DFT results

PET-MAD-S 1.6+D3(BJ) (machine-learned potential) gives Cd4TeS3 [No. 215] (ε_[111] = +1.6%, uniaxial) a wavenumber of the lowest-lying optical phonon at the Brillouin zone centre (negative if imaginary) of 43.74 cm^-1.

LDA predicts that CuO [No. 131] has a wavenumber of the lowest-lying optical phonon at the Brillouin zone centre (negative if imaginary) of 172.6 cm^-1.

optB86b-vdW gives SnIn2 [No. 225] (using the Mg2Sn cell parameters) a wavenumber of the lowest-lying optical phonon at the Brillouin zone centre (negative if imaginary) of 117.0 cm^-1.

PBE gives galena (PbS) (sheared by +3.6% between the [001] and [110] axes) a wavenumber of the lowest-lying optical phonon at the Brillouin zone centre (negative if imaginary) of 11.38 cm^-1.

r²SCAN+rVV10 predicts that WMoTe4 [P-6m2] (at 4.5 GPa) has a wavenumber of the lowest-lying optical phonon at the Brillouin zone centre (negative if imaginary) of 34.53 cm^-1.

PET-OMat-S (machine-learned potential) predicts that SnSi3 [P-4m2] (+0.75% uniaxial strain along [110]) has a wavenumber of the lowest-lying optical phonon at the Brillouin zone centre (negative if imaginary) of 98.33 cm^-1.

PBE+D3(BJ) predicts that Al2AsSb [No. 160] (+0.75% (0001) biaxial strain) has a wavenumber of the lowest-lying optical phonon at the Brillouin zone centre (negative if imaginary) of 59.03 cm^-1.

Tersoff (force field) gives GeSi2 [Imm2] (-0.8% biaxial strain in the (001) plane) a wavenumber of the lowest-lying optical phonon at the Brillouin zone centre (negative if imaginary) of 153.9 cm^-1.

MACE-MPA-0 (machine-learned potential) predicts that NiCoRu [No. 156] has a wavenumber of the lowest-lying optical phonon at the Brillouin zone centre (negative if imaginary) of 105.2 cm^-1.

MACE-MPA-0 (machine-learned potential) gives Mg2BeZnTe4 [R3m] a wavenumber of the lowest-lying optical phonon at the Brillouin zone centre (negative if imaginary) of 32.36 cm^-1.

PBEsol gives Mg3ZnO4 [P4/mmm] (at 20 GPa) a wavenumber of the lowest-lying optical phonon at the Brillouin zone centre (negative if imaginary) of 152.8 cm^-1 and a mean high-frequency relative permittivity of 3.502.

MACE-MPA-0 (machine-learned potential) predicts that Hf2LaKO6 [No. 38] has a wavenumber of the lowest-lying optical phonon at the Brillouin zone centre (negative if imaginary) of -30.72 cm^-1.

PBE predicts that AlBN2 [No. 160] has a wavenumber of the lowest-lying optical phonon at the Brillouin zone centre (negative if imaginary) of 304.5 cm^-1.

PBEsol gives Heusler AlPd2Mn a wavenumber of the lowest-lying optical phonon at the Brillouin zone centre (negative if imaginary) of 129.0 cm^-1.

PBEsol predicts that a sheet of MoSe2 (+2.4% in-plane uniaxial strain perpendicular to the shortest lattice vector) has a wavenumber of the lowest-lying optical phonon at the Brillouin zone centre (negative if imaginary) of 165.5 cm^-1.

PBE gives WC-type TaN (-0.5% (0001) biaxial strain) a wavenumber of the lowest-lying optical phonon at the Brillouin zone centre (negative if imaginary) of 515.2 cm^-1.

PBEsol predicts that AlIn2P2Sb [No. 44] (-0.75% (100) biaxial strain) has a wavenumber of the lowest-lying optical phonon at the Brillouin zone centre (negative if imaginary) of 48.42 cm^-1.

PBE predicts that Cd2Mg2S3Se [No. 65] (+2% (010) biaxial strain) (remark: doubtful) has a wavenumber of the lowest-lying optical phonon at the Brillouin zone centre (negative if imaginary) of -84.26 cm^-1.

MACE-MPA-0+D3(BJ) (machine-learned potential) gives GaScYN3 [No. 44] a wavenumber of the lowest-lying optical phonon at the Brillouin zone centre (negative if imaginary) of -157.8 cm^-1.

PBE gives Cu2La [No. 191] (at a pressure of 1 GPa) a wavenumber of the lowest-lying optical phonon at the Brillouin zone centre (negative if imaginary) of 113.3 cm^-1.

GFN1-xTB (tight binding) gives SiSn [No. 51] (-1.5% (001) biaxial strain) a wavenumber of the lowest-lying optical phonon at the Brillouin zone centre (negative if imaginary) of 10.76 cm^-1.

PBE gives TcO3 [Pm-3m] a wavenumber of the lowest-lying optical phonon at the Brillouin zone centre (negative if imaginary) of 272.6 cm^-1.

MACE-MPA-0 (machine-learned potential) gives CuInO [No. 13] (remark: doubtful: it relaxed to a cell whose proportions differ from the given one's by over 8%) a wavenumber of the lowest-lying optical phonon at the Brillouin zone centre (negative if imaginary) of 20.30 cm^-1.

LDA gives Y2Te2S [No. 166] a wavenumber of the lowest-lying optical phonon at the Brillouin zone centre (negative if imaginary) of 55.15 cm^-1.

r2SCAN predicts that Sc2LiNaTe4 [No. 123] has a wavenumber of the lowest-lying optical phonon at the Brillouin zone centre (negative if imaginary) of 38.87 cm^-1.

LDA predicts that Sc3BSn [No. 221] (ε_[111] = +2%, uniaxial) has a wavenumber of the lowest-lying optical phonon at the Brillouin zone centre (negative if imaginary) of 119.1 cm^-1.

PBEsol gives α-quartz SiO2 [P3221] (+2.4% uniaxial strain along [0001], other dimensions held) a wavenumber of the lowest-lying optical phonon at the Brillouin zone centre (negative if imaginary) of 111.7 cm^-1 and a mean high-frequency relative permittivity of 2.450. When unstrained SiO2 (α-quartz, P3121) is measured, the electronic permittivity is 2.4.

PBE gives B1 CsI (+3% (001) biaxial strain) a wavenumber of the lowest-lying optical phonon at the Brillouin zone centre (negative if imaginary) of 41.01 cm^-1.

SevenNet-l3i5 (machine-learned potential) gives WTaC [No. 156] a wavenumber of the lowest-lying optical phonon at the Brillouin zone centre (negative if imaginary) of 105.1 cm^-1.

PET-MAD-S 1.6 (machine-learned potential) gives Hf3ZrSi4 [No. 6] a wavenumber of the lowest-lying optical phonon at the Brillouin zone centre (negative if imaginary) of 108.8 cm^-1.

PET-OMat-S (machine-learned potential) gives GaIn2Sc2N5 [No. 160] a wavenumber of the lowest-lying optical phonon at the Brillouin zone centre (negative if imaginary) of 74.94 cm^-1.

PBEsol gives Hg4Ni [No. 229] (at a pressure of 4.5 GPa) a wavenumber of the lowest-lying optical phonon at the Brillouin zone centre (negative if imaginary) of 30.74 cm^-1.